BSb, (110) slab, about 8 Å thick / GGA-PBE / cell length a 3.734 Å / unit-cell parameter b 5.280 Å / average nearest-neighbor distance 2.237 Å / thickness between the outermost atoms 5.967 Å
In8N5P3 (space group P3m1) / r²SCAN / cell length a 3.771 Å / unit cell dimension c 24.66 Å
BiSb3Se2Te4 (space group Cm) / PBE+D3(BJ) / cell length a 19.72 Å / unit-cell parameter b 4.207 Å / unit cell dimension c 7.297 Å / density ρ 6.869 g/cm^3 / average nearest-neighbor distance 2.983 Å / conventional unit cell angle β 97.03 deg
LiBeAs (space group P4/nmm), Sn_As, 1 in 8 / GGA-PBE / cell length a 3.753 Å / unit cell dimension c 6.372 Å / average nearest-neighbor distance at the 4-coordinate dopant site 2.517 Å / relative variation of the volume per atom 2.434 %
GaAl3N4 (space group Pm), Si substituting for Al (site 1 of 3), 1 in 12 / r²SCAN / cell length a 5.071 Å / unit-cell parameter b 3.120 Å / unit cell dimension c 5.401 Å / average nearest-neighbor distance at the 4-coordinate dopant site 1.785 Å / relative variation of the volume per atom 0.301 %
RuPdSi4 (space group R-3m) / r²SCAN / cell length a 4.015 Å / unit cell dimension c 19.80 Å
Ba2SrPt3Sb3 (space group R32), Bi_Sb, 1 in 12 / GGA-PBEsol / cell length a 7.866 Å / unit cell dimension c 14.18 Å / average nearest-neighbor distance at the 3-coordinate dopant site 2.720 Å / relative variation of the volume per atom 0.418 %
WSiGe (space group P3212) / GGA-PBEsol / cell length a 4.679 Å / unit cell dimension c 6.690 Å / density ρ 11.17 g/cm^3 / average nearest-neighbor distance 2.602 Å / minimum distance between any two atoms 2.602 Å
GaAlAsSb (space group R3m) / GGA-PBEsol / cell length a 4.191 Å / unit cell dimension c 20.51 Å
TiSiO4 (space group F-43m), Al_Si, 1 in 4 / GGA-PBEsol / cell length a 7.981 Å / average nearest-neighbor distance at the 4-coordinate dopant site 1.748 Å / relative variation of the volume per atom 2.805 %
PbAl2S4 (space group Cccm), Ga_Al, 1 in 8 / GGA-PBEsol / cell length a 5.924 Å / unit-cell parameter b 10.29 Å / unit cell dimension c 10.35 Å / average nearest-neighbor distance at the 4-coordinate dopant site 2.290 Å / relative variation of the volume per atom 0.049 %
TaSi4C5 (space group P3m1), Sb_Si (site 1 of 4), 1 in 16 / r²SCAN / cell length a 3.146 Å / unit cell dimension c 13.23 Å / average nearest-neighbor distance at the 4-coordinate dopant site 2.077 Å / relative variation of the volume per atom 2.128 %
NbW2SnS8 (space group P-6m2) / r²SCAN+rVV10 / cell length a 3.313 Å / unit cell dimension c 24.63 Å
Y2CoAgBi2 (space group R3m), La substituting for Y (next to 1 Co), 1 in 8 / GGA-PBEsol / cell length a 4.667 Å / unit cell dimension c 22.76 Å / average nearest-neighbor distance at the doped site 2.542 Å / relative variation of the volume per atom 1.353 %
WTiSiGe (space group Pmm2), Nb_W, 1 in 8 / r²SCAN / cell length a 3.120 Å / unit-cell parameter b 8.039 Å / unit cell dimension c 4.854 Å / average nearest-neighbor distance at the 12-coordinate dopant site 2.842 Å / relative variation of the volume per atom 0.739 %
Sc2InN3 (space group P-3m1), O_N (next to 3 In and 3 Sc), 1 in 12 / GGA-PBEsol / cell length a 3.212 Å / unit cell dimension c 7.817 Å / average nearest-neighbor distance at the 6-coordinate dopant site 2.318 Å / relative variation of the volume per atom -0.097 %